{"compound": "ScAl2N3", "space_group": "Cm", "method": "PBEsol", "mean interatomic distance between scandium and its 4 nearest neighbouring atoms [Å]": 2.045}